Co5MgNiO12 in P1
functional: r2SCAN+U+rVV10
electrons per atom (filled shells, Ni 3d): 8.0
band centre from the valence band top (filled shells, Ni 3d): -3.80 eV
electrons per atom (filled shells, Co 3d): 7.0
band centre from the valence band top (filled shells, Co 3d): -2.87 eV
electrons per atom (filled shells, O 2p): 4.9
band centre from the valence band top (filled shells, O 2p): -3.22 eV